Computed values

| Formula | Method | Shortest bond from adsorbate Al to surface Zr [Å] | Shortest bond from adsorbate Al to surface Al [Å] | Shortest bond from adsorbate O to surface Al [Å] | C-H bond length within the adsorbate [Å] | Al-O bond length within the adsorbate [Å] | C-O bond length within the adsorbate [Å] |
|---|---|---|---|---|---|---|---|
| Al(CH3O)Cl adsorbed on Al-terminated D023-ZrAl3(110) | rev-vdW-DF2 | 2.75 | 2.82 | 1.90 | 1.10 | 1.84 | 1.44 |